Crystal; Symmetry; Method; Plasma frequency [eV]; Rms Fermi velocity [×10⁵ m/s]; Resistivity times mean free path [×10⁻¹⁶ Ω m²]; Lowest plasma frequency [eV]; Highest plasma frequency [eV]; Resistivity times mean free path along best axis [×10⁻¹⁶ Ω m²]
W5Mn; Cmmm; r2SCAN meta-GGA; 5.17; 5.44; 11.5; 4.70; 5.42; 10.2
Ca4PdAl3; Pmm2; r2SCAN meta-GGA; 3.49; 4.79; 21.3; 1.86; 4.61; 13.5
Hf-Mo-Ir compound Hf4MoIr3; I4/mmm; r2SCAN meta-GGA; 4.38; 6.09; 16.2; 3.10; 4.89; 13.1
calcium yttrium telluride CaY2Te3; Immm; r²SCAN+rVV10; 4.34; 6.94; 18.7; 3.64; 4.72; 16.5
La-Sc-Zn compound LaSc2Zn3; P4/mmm; r2SCAN meta-GGA; 3.39; 3.36; 15.8; 2.34; 3.80; 12.8
La-Y-Au compound LaYAu2; Amm2; r2SCAN meta-GGA; 3.53; 4.46; 18.3; 3.27; 3.80; 15.4
ZrTiMo; Imma; r2SCAN meta-GGA; 3.67; 2.91; 11.3; 3.06; 4.48; 7.88
Lu-Mg-Rh compound LuMg3Rh4; R-3m; r2SCAN meta-GGA; 5.52; 6.40; 10.7; 5.22; 5.66; 10.3